reaction Ru(dmbd)(CO)* → Ru(CO)* + dmbd* on Ru(0001), dmbd: 2,3-dimethylbutadiene / harmonic transition-state theory on rev-vdW-DF2 (remark: this method missed its lab check on barriers; no saddle, as the path falls straight to the products) / log10(k1/s⁻¹), forward step, T = 200 °C 5.8 / log10(k1/s⁻¹), forward step, T = 300 °C 6.9 / log10(k1/s⁻¹), forward step, T = 400 °C 7.7 / lg(k_rev/s⁻¹) at 300 °C, site-normalised, unit coverages 7.3